Calculated properties

Task: estimate the r2SCAN result for ZnInAlS4 (space group I-4, #82).
Answer: (∂Eg/∂T)_V at T ≈ 300 K (fixed cell, r²SCAN phonons) -0.815 meV/K

Q: What does r2SCAN give for post-perovskite calcium tin oxide?
A: The (∂Eg/∂T)_V at T ≈ 300 K (fixed cell, r²SCAN phonons) is -0.773 meV/K.